Calculated properties

Calculations on a cobalt interstitial in sapphire (Al₂O₃) (net charge +2, spin state S = 3/2, defect symmetry ~Ci) with r²SCAN on HSE06 geometries yield an integrated spin density summed over all Al sites of -0.01 electrons, an integrated spin density summed over all Co sites of 2.54 electrons and an integrated spin density summed over all O sites of 0.47 electrons.
With r²SCAN+rVV10, we obtain for the band of the bend of OH bonded to two Hf (the 3rd highest in wavenumber of 3 such; 3 modes per cell) at the reacting site before the step O-H* + MoO2Cl2 → O-MoO2Cl* + HCl on (001) facet of monoclinic HfO₂ hydroxylated to 7.6 bridging OH sites per nm² (1.1 nm² per periodic cell) (remark: such values missed their lab check in r2SCAN+rVV10; less sure, as it couples to atoms that were held) a harmonic wave number of the lowest-energy mode in the band of 626 cm-1 and a harmonic wave number of the uppermost mode in the band of 645 cm-1.
With harmonic transition-state theory on optB88-vdW//rev-vdW-DF2, we obtain for Zn(C₂H₅)₂* → Zn(C₂H₅)* + C₂H₅* on Ru(0001) precovered with 9.8 O atoms/nm² (slab cell with a surface area of 1.02 nm²) (remark: the same calculation in rev-vdW-DF2 missed its lab check on clean surfaces' barriers; any barrier to entering the layer is left out; may be too fast, as any rise to the separated fragments isn't counted) a log10(sr) at 300 °C, with sr the reactive sticking coefficient without blocking by the layer of 0.0.
With DD-PBE0 on HSE06 geometries, we obtain for Cr on Al's site in wurtzite AlN (P63mc) (charge -1, spin 2, about C3v symmetry, nucleus: N with 3 Al at 1.86 Å and 1 Cr at 2.03 Å, 2.03 Å from the atom with the most spin) a ¹⁴N Fermi contact hyperfine constant of -2.22 MHz, a ¹⁴N anisotropic hyperfine constant b (A∥ = a + 2b) of -0.42 MHz, a CQ(¹⁴N) of 0.23 MHz and a local spin population from Voronoi analysis of 0.039 electrons.
With ωB97M-V/C-PCM//B3LYP-D4, we obtain for the aqueous cleavage of the Si-O bond of Si(C(CH3)3)(CH3)2-OSiH3 (a cluster model of a silylated oxide or low-k film) by HF with H3O⁺ (microsolvated by 3 additional H2O, c(preassociated etchant) = 1 mol/L, direct path without an adduct) (remark: this method missed its lab check) a free energy of activation ΔG_act (25 °C, max. rise from reactants or any prior minimum) of 102.8 kJ/mol and a log10 of the per-bond transition state theory rate in s⁻¹ at 25 °C with 1 M preformed etchant complex of -5.2.
Calculations on the reaction of the OH⁻ anion with AlCl₂(H₂O)–NH₂ (model compound for AlN) that cleaves the Al–N linkage in water (1 M etchant, +3 explicit H2O, hydrolytic cleavage) with ωB97M-V/SMD//B3LYP-D4 (remark: this method missed its lab check; the metal has fewer neighbors than in many solids, so may react far more easily than its film; the metal may hold too few waters; ωB97M-V's barriers on metals are below measured ones) yield a free energy of activation ΔG_act (25 °C, max. rise from reactants or any prior minimum) of 29.8 kJ/mol and a log₁₀(k_TST/s⁻¹) per bond (25 °C, [etchant] = 1 M) of 7.6.
Calculations on a single Bi adatom at a B step (with a triangular microfacet) of Hf(0001) with r²SCAN+rVV10 (remark: the slab's magnetism may be an artefact) yield an energy at the lower step edge relative to the terrace of -0.627 eV.
With PBE0-D3(BJ)//ωB97X-D3(BJ), we obtain for the gas-phase ligand exchange RhCl3 + SiH2Cl2 → RhHCl2 + SiHCl3 (remark: not checked against measurements; DFT didn't confirm the whole path; a ground state's spin is unsure; part of the path wasn't followed, so the barrier may be higher) an activation enthalpy ΔH‡ at 298 K relative to the separated reactants, triplet path of -51.6 kJ/mol.